Crystal  Symmetry  Case  Theory  Remark  Result
m-HfO2 (-111) slab in vacuum (P21/c, 5 cation layers)  -  surface substitution 3 O → 2 N, coverage 1 per 44 Å² on each side  one-shot HSE06 on r2SCAN+rVV10 orbitals and geometries  not checked against measurements  surface energy (mean of both faces, relative to the crystal and free NH3 and H2O at 0 K) 3.01 J/m2; relative energy (references: monoclinic P21/c bulk, free NH3 and free H2O, 0 K) 819.2 meV per cation; reaction energy ΔE of the bare slab with NH3, giving off H2O, per 3 O removed and 2 N incorporated (ΔE < 0 favourable) 5.119 eV; ionisation energy minus that of the adsorbate-free film (taken from the bulk valence band edge, mean of both sides) -0.36 eV
TiAlN2  I41/amd  Co migration by the vacancy mechanism, an ordered alloy, on N's site, paired with a vacancy of N  RPBE on r2SCAN geometries  not checked against measurements; a lower path may be missing; activation energies built on it missed their lab check  migration barrier in all three dimensions 3.12 eV; maximum saddle-point energy of the dopant-moving jumps, with the lowest dopant–vacancy pair as zero 0.83 eV
clean TiC(100) surface with an adsorbed W_6 cluster  -  before reaction with the surface  RPBE  the same calculation in r2SCAN+rVV10 missed its lab check  energy of the heaped or upright form less the flat-lying form 0.91 eV
gaseous Mo(PF3)3⁺  -  doublet, cation of: tris(trifluorophosphine)molybdenum  PBE0-D3(BJ)//ωB97X-D3(BJ)  -  electronic energy of the S = 3/2 state relative to the S = 1/2 state 0.22 eV
diamond cubic Si  Fd-3m  Au on Si's site next to interstitial F, charge -1, spin 1/2, about Cs symmetry, nucleus: Si with 3 Si at 2.32 to 2.36 Å and 1 Au at 2.43 Å, with the most spin  HSE  sensitive to the k-mesh; the isotropic part lacks core polarization  smallest-magnitude principal value of the ²⁹Si hyperfine tensor -167 MHz; ²⁹Si hyperfine parameter A2 (principal values ordered by magnitude) -169 MHz; ²⁹Si HF tensor principal value Aii (largest in magnitude) -267 MHz
amorphous indium gallium zinc oxide with an atomic ratio of In:Ga:Zn = 1:3:2  -  O atom (bonded to 1 In, 1 Ga and 1 Zn; 3.40 Å from the defect) at interstitial H (charge -1; as a hydroxyl; nearest metals Zn at 2.4 Å, Zn at 2.5 Å, Ga at 2.5 Å, Zn at 2.8 Å and In at 3.1 Å)  HSE06 on r2SCAN geometries  such values missed their lab check; a learned potential made the glass; metals trap two of the electrons, and in HSE06 such forms are almost never as stable as charge +1; includes a lasting rearrangement of the glass  oxygen-17 quadrupolar coupling C_Q 5.75 MHz
Pca2₁ Hf0.5Zr0.5O2 with 3.12% Ca on cation sites, compensated by vacancies on 1.56% of O sites  -  (111) film, εxx = εyy = -1%, single SQS cell (Zr16Hf15CaO63), lowest unconstrained switching pathway found, 32 f.u. switched  GGA-PBEsol  not checked against measurements  ferroelectric switching energy barrier 37.5 meV per formula unit
cubic Y2O3  Ia-3  Sc on Y's site, on the 8a site with 6 O neighbours at a mean 2.28 Å, in the growth that favours it most, with chemical potentials relative to the elements of -0.01 eV for Sc and 0 eV for Y  r2SCAN with HSE06 band edges  not checked against measurements  E_form at the VBM (q = 0) 0.33 eV; E_form at the VBM (q = -2) 11.79 eV; formation energy with the Fermi level at midgap 0.33 eV
HfZrO4 (HZO)  Pc, no. 7  La at the Zr position (LaZr), polar orthorhombic phase, Hf and Zr in alternate (001) planes, charge +1, spin 1, about C1 symmetry, nucleus: La with 8 O at 2.29 to 3.00 Å, part of the defect, 4.72 Å from the atom with the most spin  HSE  a lower, rearranged state exists; the defect's images may have set the spin's place  Voronoi spin population of the atom 0.041 electrons; spin-up minus spin-down s occupation in the atom's PAW sphere 0.005 electrons; p-orbital spin population in the atom's PAW sphere 0.026 electrons; Nd↑ − Nd↓ in the atom's PAW sphere 0.006 electrons; f-orbital spin population in the atom's PAW sphere 0.007 electrons
gas-phase reaction Mo(OiPr)6 + H2O → Mo(OH)(OiPr)5 + iPrOH  -  -  ωB97M-V//PBE0-D3(BJ)  not checked against measurements; the barrier from the reactants' complex may be much higher  ΔH^‡ at 298 K for one step, referenced to isolated reactants 64.4 kJ mol⁻¹; Gibbs free energy of activation at 298 K and 1 bar (one step, relative to separated reactants) 121 kJ mol⁻¹; Gibbs free energy of activation at 500 K and 1 bar (one step, relative to separated reactants) 158 kJ mol⁻¹; Gibbs free energy of activation at 700 K and 1 bar (one step, relative to separated reactants) 195 kJ mol⁻¹
H-transfer step from adsorbed AlHI2 to the Cu(111) surface, AlHI2* → AlI2* + H*  -  -  optB88-vdW//rev-vdW-DF2  this method puts whole depositions too far uphill  reaction energy relative to isolated adsorbed species, without coadsorbate interactions 0.13 eV
hydroxyl-terminated hexagonal La2O3(0001) with a surface OH density of 10.0 nm⁻²  -  C atom (in C2H5S; bonded to 2 H, C and S) of reacted EtSH (split into C2H5S (on La) and H (on O)), adsorption density 0.83 nm⁻²  PBEsol ΔSCF on r2SCAN+rVV10 geometries  not checked against measurements; one of several forms of this termination; the surface is metastable, as it has a lower form; other products may be lower; a little less sure, as it converged slowly  core-level C 1s binding-energy shift (relative to C bonded to 2 H, C and S in gaseous EtSH) -2.49 eV
beta-Si3N4  P63/m  Os on Si's site, net spin 1 μB at charge -3 and 2 μB at charge -4  HSE  one charge is never the lowest (negative U); the spin is unsure; an unsure charge correction; such values missed their lab check  relaxation energy in charge state -3, from the equilibrium geometry of charge state -4 0.96 eV; Huang–Rhys factor in charge state -3, starting from the geometry of charge state -4 19; ħΩ (charge -3, -3/-4 configuration coordinate) 44 meV; relaxation energy in charge state -4, from the equilibrium geometry of charge state -3 1.03 eV; Huang–Rhys factor in charge state -4, starting from the geometry of charge state -3 19; ħΩ (charge -4, -3/-4 configuration coordinate) 48 meV
Al (aluminum)  Fm-3m, no. 225  [010] step on the (100) surface, vicinal model: unreconstructed (501), single-height steps, terrace width = 10.0 Å  RPBE on rescaled PBEsol geometries  the same calculation in r2SCAN+rVV10 missed its lab check; not converged with the slab's thickness or the k-mesh  step energy per repeat unit along the edge 179 meV; step formation energy β per unit length 44.1 meV/Å
thermal ALD of RuSi on Ru/Si-terminated CsCl-type RuSi(110) from Ru(acac)2(CO)2, then SiH2I2  -  doses: 10 Pa for 2 s then 100 Pa for 10 s, with 5 s purges, acac: acetylacetonate  a mean-field microkinetic model on optB88-vdW//rev-vdW-DF2 (worse than guessing on published processes)  this model missed its lab check; the model has no sink for the precursor's carbon, so any that stays limits growth; saturation is unsure, as dense layers rebuild the surface; no growth of RuSi, with solid SiO2 favoured; that may be false, as this functional puts deposition too far uphill; not yet steady  net Ru growth per cycle at 300 °C 0.00 atoms/nm²; net Si growth per cycle at 300 °C 0.0054 atoms/nm²; net Ru growth per cycle at 400 °C 0.00 atoms/nm²; net Si growth per cycle at 400 °C 0.00 atoms/nm²
ZnInGaO4  R3m  Cr on Zn's site  r²SCAN  -  nearest-neighbour Cr–O distance, charge state +4 1.66 angstrom; displacement of Cr from the lattice site in charge state +4 0.11 angstrom; nearest-neighbour Cr–O distance, charge state +3 1.70 angstrom; displacement of Cr from the lattice site in charge state +3 0.05 angstrom; nearest-neighbour Cr–O distance, charge state +2 1.80 angstrom; displacement of Cr from the lattice site in charge state +2 0.15 angstrom
single gas-phase pair of neutral Na and La atoms  -  lowest state found, E(AB) − E(A) − E(B)  scalar-relativistic Hartree-Fock  not checked against measurements  interaction energy ΔE_int at 1.1 Å 76.23 eV; interaction energy ΔE_int at 1.2 Å 55.14 eV; interaction energy ΔE_int at 1.3 Å 40.62 eV; interaction energy ΔE_int at 1.4 Å 30.03 eV; interaction energy ΔE_int at 1.5 Å 21.95 eV; interaction energy ΔE_int at 1.6 Å 15.96 eV
aqueous conversion of [Cd(H2O2)(OH)2(H2O)2] (distorted square pyramidal, singlet, ligand bound by 1 OH, protonated at O and coordinated O) to [Cd(HO2)(OH)(H2O)3] (square pyramidal, singlet, ligand bound by 1 O, protonated at O)  -  balanced by liquid water; ligand, in any protonation state: peroxide  PBE0-D3(BJ)/SMD//B3LYP-D4 with no outer waters  not checked against measurements  standard Gibbs energy change (ΔG°, 25 °C) 1.3 kJ mol⁻¹
α-Al2O3  R-3c  interstitial P, charge +3, no free-carrier scattering, 1e20 defects/cm³  r2SCAN + T-matrix and Boltzmann transport  this method missed its lab check on dopants that give free carriers; the defect's scattering is probably a little low  average inverse relaxation time for phonon-defect scattering at 2 THz 1.7 ns⁻¹; average inverse relaxation time for phonon-defect scattering at 3 THz 9.6 ns⁻¹; average inverse relaxation time for phonon-defect scattering at 4 THz 41 ns⁻¹; average inverse relaxation time for phonon-defect scattering at 6 THz 390 ns⁻¹; average inverse relaxation time for phonon-defect scattering at 8 THz 330 ns⁻¹; average inverse relaxation time for phonon-defect scattering at 12 THz 280 ns⁻¹
perovskite compound LaScO3  -  biaxially strained (111) film, ε = +2%, space group P21/c, pseudo-cubic frame with a ≤ b ≤ c  PBEsol on r2SCAN+rVV10 geometries  this method missed its lab check  ε∞,aa 5.12; clamped-ion permittivity along the b axis 5.12; electronic (ion-clamped) permittivity along c 4.97
alpha-quartz silica  P3_221, no. 154  Ce at the Si position (CeSi)  HSE  not checked against measurements  zero-phonon line (ZPL) for hole capture at q = -1 4.76 eV; structural relaxation energy after a defect of charge -1 captures a hole 1.20 eV; mean phonon energy Eph for capture of a hole by the -1 charge state 93 meV; lower limit on the Huang–Rhys factor for hole capture by a center of charge -1 13.0; classical barrier height Eb for nonradiative h⁺ capture at q = -1 2.64 eV; emission peak energy for radiative hole capture in charge state -1 3.56 eV
the gas-phase dissociation InH2(NMe2)⁻ → InH(NMe2)⁻ + H  -  -  ωB97M-V//ωB97X-D3(BJ)  not checked against measurements  energy change on dissociation at 0 K 1.86 eV
O(2×1)/Mo(110) with threefold-hollow adsorption at θ_O = 0.5  -  O atom (bonded to C, and to 2 Mo of the surface; O-C 1.30 Å, O-surface Mo 2.17 to 2.21 Å) of intact adsorbed W(CO)6, adsorption density 0.89 nm⁻²  PBEsol ΔSCF on r2SCAN+rVV10 geometries  its lab check passed, but had no case like this; at best metastable, as a reacted form is lower  oxygen 1s electron binding energy below the Fermi level after calibration against a single experimental peak 531.80 eV
monoclinic zirconia  P2_1/c, no. 14  F–H complex (F_O–H_i), charge +1, spin 1/2, on the O site with 3 Zr at a mean 2.09 Å, about C1 symmetry, nucleus: Zr with 7 O at 2.08 to 2.25 Å, 3.25 Å from the atom with the most spin  PBEsol on HSE06 geometries  this charge is never the stable one  Voronoi spin population of the atom 0.123 electrons